First-principles data

At the rev-vdW-DF2//r²SCAN+rVV10 level, (N,N'-diisopropylacetamidinato)copper dimer adsorbed on α-cristobalite SiO2(101) with 4.9 single silanols per nm² (coverage 0.61 per nm², intact) (remark: the same calculation in r2SCAN+rVV10 missed its lab check) shows an adsorption energy (negative if bound) of -1.47 eV.
At the HSE06 on r²SCAN geometries level, an In atom (bonded to 5 O; to 6 O without the defect; 2.41 Å from the defect) at an O vacancy holding two H (charge +2; as one H on metal and a hydroxyl; the missing O was bonded to 3 In and 1 Zn; nearest metals In at 2.0 Å, In at 2.3 Å, In at 2.4 Å, Zn at 2.4 Å and Zn at 3.0 Å) in InGaZnO₄ (amorphous) (remark: such values missed their lab check, which had only other elements; a learned potential made the glass) shows a QCC C_Q for In-115 of -136 MHz.
At the rev-vdW-DF2 level, the band of the umbrella of CH3 bonded to Si (3 modes per cell) at the reacting site after the step O-H* + SiMe3(NMe2) → O-SiMe3* + HNMe2 on hydroxylated m-HfO₂(1̄11) surface (OH coverage: 2.3 nm⁻² terminal, 2.3 nm⁻² bridging) (1.3 nm² cell) (remark: such values missed their lab check in r2SCAN+rVV10; the product may have lower forms) shows a harmonic band position averaged over modes with intensities as weights of 1236 cm-1.
At the harmonic transition-state theory on r²SCAN+rVV10//rev-vdW-DF2 level, the reaction cyclo[C(CH(CH2)2)CCHC(CH3)(O)CCH]* + O* → cyclo[C(CH(CH)(CH2))CCHC(CH3)(O)CCH]* + OH* on Ru(10-15) (remark: the same calculation in rev-vdW-DF2 missed its lab check on barriers) shows a log10 of the forward rate coefficient in s⁻¹ per surface site at 200 °C, for unit coverages of the reactants of -4.2, a log10 of the forward rate coefficient in s⁻¹ per surface site at 300 °C, for unit coverages of the reactants of -1.2, a log10 of the forward rate coefficient in s⁻¹ per surface site at 400 °C, for unit coverages of the reactants of 0.9 and a log10 of the reverse reaction rate per site in s⁻¹ at unit coverages and 300 °C of -1.3.